Relaxed structures from a DFT study of CH3N(CH2)CH3 adsorbed on Al-terminated NiAl(100)

They can include metastable forms and reference structures, such as a clean host or a free molecule. Learned potentials proposed many of the starting structures, and made any amorphous part.

A slab (Al48C3H8NNi36), relaxed in rev-vdW-DF2 with the first 48 atoms held:
96
Lattice="10.3862 0 0 -3.9947 9.5872 0 0 0 25" pbc="T T F"
Al 1.997 0.4 6
Al 5.992 1.198 6
Al -0.399 1.997 6
Al 3.595 2.796 6
Al 7.59 3.595 6
Al 1.198 4.394 6
Al 5.193 5.193 6
Al -1.198 5.992 6
Al 2.796 6.791 6
Al 6.791 7.59 6
Al 0.399 8.389 6
Al 4.394 9.188 6
Ni 0 0 7.44
Ni 3.995 0.799 7.44
Ni 7.989 1.598 7.44
Ni 1.598 2.397 7.44
Ni 5.593 3.196 7.44
Ni -0.799 3.995 7.44
Ni 3.196 4.794 7.44
Ni 7.19 5.593 7.44
Ni 0.799 6.392 7.44
Ni 4.794 7.19 7.44
Ni -1.598 7.989 7.44
Ni 2.397 8.788 7.44
Al 1.997 0.4 8.881
Al 5.992 1.198 8.881
Al -0.399 1.997 8.881
Al 3.595 2.796 8.881
Al 7.59 3.595 8.881
Al 1.198 4.394 8.881
Al 5.193 5.193 8.881
Al -1.198 5.992 8.881
Al 2.796 6.791 8.881
Al 6.791 7.59 8.881
Al 0.399 8.389 8.881
Al 4.394 9.188 8.881
Ni 0 0 10.321
Ni 3.995 0.799 10.321
Ni 7.989 1.598 10.321
Ni 1.598 2.397 10.321
Ni 5.593 3.196 10.321
Ni -0.799 3.995 10.321
Ni 3.196 4.794 10.321
Ni 7.19 5.593 10.321
Ni 0.799 6.392 10.321
Ni 4.794 7.19 10.321
Ni -1.598 7.989 10.321
Ni 2.397 8.788 10.321
Al 1.985 0.443 11.764
Al 5.999 1.158 11.764
Al -0.383 2.022 11.785
Al 3.595 2.808 11.769
Al 7.635 3.6 11.764
Al 1.2 4.396 11.78
Al 5.187 5.187 11.776
Al -1.187 5.996 11.769
Al 2.794 6.787 11.782
Al 6.751 7.581 11.764
Al 0.396 8.38 11.776
Al 4.378 9.165 11.774
Ni 10.358 0.011 13.198
Ni 3.986 0.801 13.228
Ni 8.01 1.576 13.199
Ni 5.686 3.138 13.165
Ni 7.197 5.586 13.228
Ni -1.688 8.054 13.164
Ni 1.609 2.467 13.344
Ni -0.739 4.032 13.345
Ni 3.158 4.828 13.298
Ni 0.847 6.37 13.298
Ni 4.739 7.151 13.319
Ni 2.381 8.721 13.322
Al 3.696 2.806 14.541
Al -1.227 6.09 14.543
Al 1.967 0.421 14.616
Al 6.011 1.165 14.613
Al -0.414 1.975 14.645
Al 7.621 3.576 14.615
Al 5.234 5.115 14.585
Al 6.753 7.596 14.613
Al 0.31 8.396 14.584
Al 4.404 9.202 14.627
Al 1.22 4.426 14.743
Al 2.8 6.792 14.779
N 1.559 4.934 16.749
C 2.4 6.217 16.704
H 3.273 3.706 17.016
H -0.254 6.006 17.026
H 1.844 7 17.242
H 3.325 6.034 17.274
H 1.716 2.931 17.45
C 2.291 3.869 17.484
H -0.331 4.27 17.464
C 0.295 5.175 17.492
H 2.445 4.18 18.531
H 0.525 5.443 18.537

A slab (Al48C3H8NNi36), relaxed in rev-vdW-DF2 with the first 48 atoms held:
96
Lattice="10.3862 0 0 -3.9947 9.5872 0 0 0 25" pbc="T T F"
Al 1.997 0.4 6
Al 5.992 1.198 6
Al -0.399 1.997 6
Al 3.595 2.796 6
Al 7.59 3.595 6
Al 1.198 4.394 6
Al 5.193 5.193 6
Al -1.198 5.992 6
Al 2.796 6.791 6
Al 6.791 7.59 6
Al 0.399 8.389 6
Al 4.394 9.188 6
Ni 0 0 7.44
Ni 3.995 0.799 7.44
Ni 7.989 1.598 7.44
Ni 1.598 2.397 7.44
Ni 5.593 3.196 7.44
Ni -0.799 3.995 7.44
Ni 3.196 4.794 7.44
Ni 7.19 5.593 7.44
Ni 0.799 6.392 7.44
Ni 4.794 7.19 7.44
Ni -1.598 7.989 7.44
Ni 2.397 8.788 7.44
Al 1.997 0.4 8.881
Al 5.992 1.198 8.881
Al -0.399 1.997 8.881
Al 3.595 2.796 8.881
Al 7.59 3.595 8.881
Al 1.198 4.394 8.881
Al 5.193 5.193 8.881
Al -1.198 5.992 8.881
Al 2.796 6.791 8.881
Al 6.791 7.59 8.881
Al 0.399 8.389 8.881
Al 4.394 9.188 8.881
Ni 0 0 10.321
Ni 3.995 0.799 10.321
Ni 7.989 1.598 10.321
Ni 1.598 2.397 10.321
Ni 5.593 3.196 10.321
Ni -0.799 3.995 10.321
Ni 3.196 4.794 10.321
Ni 7.19 5.593 10.321
Ni 0.799 6.392 10.321
Ni 4.794 7.19 10.321
Ni -1.598 7.989 10.321
Ni 2.397 8.788 10.321
Al 1.99 0.393 11.776
Al 6.003 1.203 11.769
Al -0.402 1.994 11.782
Al 3.555 2.788 11.764
Al 7.586 3.587 11.776
Al 1.183 4.371 11.774
Al 5.181 5.236 11.764
Al -1.191 5.952 11.764
Al 2.813 6.815 11.785
Al 6.79 7.602 11.769
Al 0.444 8.393 11.764
Al 4.396 9.19 11.78
Ni 3.999 0.791 13.228
Ni 5.503 3.261 13.166
Ni 3.168 4.804 13.199
Ni 7.182 5.596 13.229
Ni 0.82 6.369 13.199
Ni -1.504 7.932 13.164
Ni 10.347 0.036 13.297
Ni 8.036 1.576 13.298
Ni 1.542 2.357 13.321
Ni -0.814 3.929 13.32
Ni 4.805 7.26 13.344
Ni 2.457 8.825 13.344
Al 5.962 1.295 14.54
Al 6.892 7.601 14.543
Al 2.038 0.32 14.584
Al 3.557 2.801 14.613
Al 7.502 3.603 14.585
Al 1.208 4.408 14.627
Al 5.163 5.215 14.616
Al -1.179 5.96 14.613
Al 2.782 6.769 14.645
Al 0.431 8.369 14.616
Al 4.415 9.22 14.742
Al -0.4 2.001 14.779
N 8.747 0.142 16.748
C 9.61 1.411 16.703
H 6.956 1.255 17.013
H 6.438 8.466 17.028
H 0.16 1.198 17.242
H 9.085 2.194 17.273
H 2.842 9.107 17.448
C 7.483 0.41 17.482
H 4.864 7.729 17.463
C 5.459 8.654 17.493
H 7.71 0.672 18.529
H 5.618 8.97 18.538

A slab (Al48C3H8NNi36), relaxed in rev-vdW-DF2 with the first 48 atoms held:
96
Lattice="10.3862 0 0 -3.9947 9.5872 0 0 0 25" pbc="T T F"
Al 1.997 0.4 6
Al 5.992 1.198 6
Al -0.399 1.997 6
Al 3.595 2.796 6
Al 7.59 3.595 6
Al 1.198 4.394 6
Al 5.193 5.193 6
Al -1.198 5.992 6
Al 2.796 6.791 6
Al 6.791 7.59 6
Al 0.399 8.389 6
Al 4.394 9.188 6
Ni 0 0 7.44
Ni 3.995 0.799 7.44
Ni 7.989 1.598 7.44
Ni 1.598 2.397 7.44
Ni 5.593 3.196 7.44
Ni -0.799 3.995 7.44
Ni 3.196 4.794 7.44
Ni 7.19 5.593 7.44
Ni 0.799 6.392 7.44
Ni 4.794 7.19 7.44
Ni -1.598 7.989 7.44
Ni 2.397 8.788 7.44
Al 1.997 0.4 8.881
Al 5.992 1.198 8.881
Al -0.399 1.997 8.881
Al 3.595 2.796 8.881
Al 7.59 3.595 8.881
Al 1.198 4.394 8.881
Al 5.193 5.193 8.881
Al -1.198 5.992 8.881
Al 2.796 6.791 8.881
Al 6.791 7.59 8.881
Al 0.399 8.389 8.881
Al 4.394 9.188 8.881
Ni 0 0 10.321
Ni 3.995 0.799 10.321
Ni 7.989 1.598 10.321
Ni 1.598 2.397 10.321
Ni 5.593 3.196 10.321
Ni -0.799 3.995 10.321
Ni 3.196 4.794 10.321
Ni 7.19 5.593 10.321
Ni 0.799 6.392 10.321
Ni 4.794 7.19 10.321
Ni -1.598 7.989 10.321
Ni 2.397 8.788 10.321
Al 5.982 1.204 11.73
Al 2.817 6.781 11.732
Al 1.958 0.365 11.823
Al -0.41 1.962 11.798
Al 3.586 2.738 11.762
Al 7.606 3.594 11.755
Al 1.189 4.394 11.757
Al 5.205 5.25 11.766
Al -1.193 6.027 11.785
Al 6.816 7.633 11.828
Al 0.375 8.388 11.774
Al 4.415 9.189 11.788
Ni 5.602 3.263 13.12
Ni 3.203 4.711 13.125
Ni 2.382 8.777 13.127
Ni 1.566 2.397 13.244
Ni -0.793 4.003 13.164
Ni 7.228 5.61 13.225
Ni 3.918 0.716 13.334
Ni 7.97 1.588 13.321
Ni 0.814 6.415 13.262
Ni 4.87 7.262 13.392
Ni 10.185 0.029 13.51
Ni -1.394 7.97 13.496
Al 5.91 1.314 14.437
Al 2.845 6.652 14.447
Al 1.915 0.417 14.641
Al 3.598 2.809 14.613
Al 7.581 3.627 14.612
Al 1.213 4.398 14.629
Al 5.202 5.157 14.613
Al 6.892 7.58 14.646
Al -0.432 2.103 14.684
Al -1.149 5.905 14.672
Al 0.668 8.418 14.825
Al 4.103 9.159 14.764
C 1.666 8.441 16.686
N 3.116 8.955 16.759
H 6.451 1.388 16.941
H 1.683 7.397 17.039
H 3.966 7.034 17.105
H 8.139 1.105 17.436
H 1.089 9.005 17.441
C 7.124 0.681 17.452
C 3.941 8.027 17.578
H 4.972 8.409 17.637
H 6.78 0.561 18.494
H 3.52 7.938 18.594
